Simulation summary

LDA gives fluorite-type LuH2 in Fm-3m, cubic a density of states within about 0.4 eV of the Fermi level of 0.198 states/eV per atom.

PBEsol gives Ga substituting for Pt in CoPtSi2 in Pmn21 (1 in 8) a density of states within about 0.4 eV of the Fermi level of 0.293 states/eV per atom.

r2SCAN gives substitutional lead on the cadmium site (Pb_Cd) (next to 8 Cd and 2 Sb) in Cd6SnSb in P4/mmm, tetragonal (8.33% Pb) a density of states within about 0.4 eV of the Fermi level of 0.422 states/eV per atom.

LDA predicts that HfZr4CN4 in C2/m, monoclinic has a density of states within about 0.4 eV of the Fermi level of 0.281 states/eV per atom.

r2SCAN+D3(BJ) predicts that ThAu2Al2 in Cmme has a density of states within about 0.4 eV of the Fermi level of 0.371 states/eV per atom.

r2SCAN+rVV10 predicts that MgCuAl2 in Cmcm, orthorhombic has a density of states within about 0.4 eV of the Fermi level of 0.256 states/eV per atom.

PBEsol gives substitutional indium on the silicon site (In_Si) in Co3NiSi8 in Pm-3m, cubic (1 in 16) a density of states within about 0.4 eV of the Fermi level of 0.315 states/eV per atom.

PBE gives Au5Cd8 in I-43m, cubic (remark: doubtful) a density of states within about 0.4 eV of the Fermi level of 0.226 states/eV per atom.

PBEsol predicts that a neutral silver self-interstitial (Ag_i) in CoAgSi4 in R-3m, rhombohedral (24-atom cell) has a density of states within about 0.4 eV of the Fermi level of 0.284 states/eV per atom.

PBE predicts that substitutional phosphorus on the nitrogen site (P_N) (site 2 of 2) in TaMoN2 in P-3m1, trigonal (4.17% P) has a density of states within about 0.4 eV of the Fermi level of 0.419 states/eV per atom.

rSCAN predicts that TaAg3 in I4/mmm has a density of states within about 0.4 eV of the Fermi level of 0.464 states/eV per atom.

rev-vdW-DF2 predicts that Bi substituting for Mo in TaMoSe2Te2 in P3m1 (1 in 4) has a density of states within about 0.4 eV of the Fermi level of 0.634 states/eV per atom.

PW91 gives Ge substituting for In in half-Heusler LiInSn in F-43m (1 in 8) a density of states within about 0.4 eV of the Fermi level of 0.187 states/eV per atom.

PBEsol gives substitutional tantalum on the strontium site (Ta_Sr) in cubic Laves phase SrPt2 (1 in 8) a density of states within about 0.4 eV of the Fermi level of 0.597 states/eV per atom.

LDA gives substitutional arsenic on the silicon site (As_Si) (site 3 of 4) in ordered TiSi0.875Ge0.125 in C2/m, monoclinic (1 in 14) a density of states within about 0.4 eV of the Fermi level of 0.594 states/eV per atom.

PBEsol predicts that Ta3Mo2WN6 in P3, trigonal (remark: doubtful: the average over energy may be far from the value at the Fermi level itself, and can even change the other way) has a density of states within about 0.4 eV of the Fermi level of 0.471 states/eV per atom.

rVV10 predicts that ordered WTaS1.5Te1.5Se in P3m1, trigonal has a density of states within about 0.4 eV of the Fermi level of 0.495 states/eV per atom.

PBE gives substitutional hafnium on the titanium site (Hf_Ti) (site 2 of 2) in Ti2CoNiSi2 in Pmn2_1, orthorhombic (12.5% Hf) a density of states within about 0.4 eV of the Fermi level of 0.705 states/eV per atom.

PBE gives substitutional zirconium on the hafnium site (Zr_Hf) in ordered Hf0.5Ti0.5Si in P2_1/m, monoclinic (under +3% of biaxial strain in the (100) plane (on the ordered crystal's own axes), 25% Zr) a density of states within about 0.4 eV of the Fermi level of 0.412 states/eV per atom.

PBE gives As substituting for P (site 2 of 2) in Mn2P in P-62m (16.7% As) a density of states within about 0.4 eV of the Fermi level of 0.896 states/eV per atom, a spin polarisation near the Fermi level of 25.17 %, a net spin moment of the cell of 21.2 μB and a largest spin moment on one atom of 2.879 μB.

PBE predicts that a neutral vacancy on the beryllium sublattice (V_Be) in BeCo2Si in Fm-3m, cubic (32-atom cell) (remark: doubtful) has a density of states within about 0.4 eV of the Fermi level of 0.332 states/eV per atom.

PBEsol gives DyLuZn17 in R3m a density of states within about 0.4 eV of the Fermi level of 0.475 states/eV per atom, a spin polarisation near the Fermi level of -50.70 % and a largest spin moment on one atom of 4.693 μB.

optB86b-vdW gives Mo3ReS8 in Cm, monoclinic (remark: doubtful) a density of states within about 0.4 eV of the Fermi level of 0.347 states/eV per atom.

PBE gives WReO6 in P4/mmm a density of states within about 0.4 eV of the Fermi level of 0.172 states/eV per atom.